Computed values

Cu5CoPdMn (Pmm2, No. 25)
functional: PW91
E_form: 0.04 eV atom⁻¹

β-In2Se3 (R-3m)
functional: r2SCAN+D3(BJ)
E_form: -0.66 eV atom⁻¹
experimental value: In2Se3 (hexagonal): formation enthalpy -343 kJ/mol